DFT results

r2SCAN gives the hydrogen interstitial (H_i) in Ru4ZnSi3 [Im-3m, cubic] a ΔM_tot of the cell on adding one H atom of 0.00 Bohr magnetons.

r2SCAN predicts that interstitial H in TiMo2B4 [Immm] has a ΔM_tot of the cell on adding one H atom of 0.00 Bohr magnetons.